We ran r2SCAN+rVV10 on XeF2 on amorphous Si3N4 (4.3 NH2 and 4.3 NH per nm²) (adsorbed without dissociation, 0.86/nm²) (remark: one small patch, and a learned potential made the glass; the surface is metastable, as it has a lower form; at best metastable, as a reacted form is lower in r2SCAN+rVV10) and found that its shortest nonbonded F···H distance between adsorbate F and surface H is 2.22 Å and its largest change in xenon-fluorine bond length on adsorption is 0.014 Å.

When an O atom (bonded to 3 In and 1 Zn; 3.45 Å from the defect) at interstitial H (charge +1; as a hydroxyl; nearest metals In at 2.6 Å, In at 2.6 Å, In at 2.7 Å, In at 3.1 Å and In at 3.3 Å) in amorphous multicomponent oxide with In, Ga and Zn cations in a mole ratio of 3:1:2 is calculated with HSE06 on r2SCAN geometries (remark: such values missed their lab check; a learned potential made the glass), the C_Q (e²qQ/h) of ¹⁷O is 0.65 MHz.